Calculated properties

tetragonal rutile SnO2, complex formed by Nb on the Sn site and the Sn vacancy, charge -2, spin 1/2, about C1 symmetry, nucleus: Sn with 6 O at 2.04 to 2.08 Å, 3.98 Å from the atom with the most spin / HSE06 (remark: the isotropic part lacks core polarization) / smallest-magnitude principal value of the ¹¹⁹Sn hyperfine tensor: 20.0 MHz / A(¹¹⁹Sn) principal value (middle in magnitude): 20.8 MHz / largest-magnitude ¹¹⁹Sn A-tensor principal component: 21.2 MHz